* am-InGaZnO4, Ga atom (bonded to 4 O at 1.80 to 1.88 Å) (the 3rd highest in coupling of 3 such), defect-free, quenched sample 3: r2SCAN (remark: such values missed their lab check; a learned potential made the glass) ⁷¹Ga quadrupolar coupling constant C_Q -12.9 MHz, asymmetry parameter of the nuclear quadrupole interaction 0.70